With PBEsol ΔSCF on r²SCAN+rVV10 geometries, we obtain for a Si atom (in H2ISi; bonded to 2 H and I, and to O of the surface) of reacted SiH2I2 (split into H2ISi (on O and Ti) and I (on Ti)) on TiO2(101) (anatase, clean surface) (adsorption density 0.86 nm⁻²) (remark: not checked against measurements; other products may be lower) a Si 2p3/2 core-level shift relative to Si bonded to 2 H and 2 I in gas-phase SiH2I2 of -1.06 eV.